Simulation summary

Formula; Symmetry; System; Theory; Remark; Energy of the highest occupied state above the bulk valence band maximum, for a bulk band gap of 0.08 eV [eV]; Lowest unoccupied state above the bulk valence band maximum, for a bulk band gap of 0.08 eV [eV]
InN; P63mc; undissociated basal screw dislocation, Burgers vector 1/3⟨11-20⟩, line along ⟨11-20⟩, core structure: glide set, reconstructed with a double period, dipole array with cores 17 Å apart; r2SCAN; "the same calculation in HSE06 missed its lab check; a filled level lies in the conduction band, which a lone core would probably empty"; 0.42; 0.60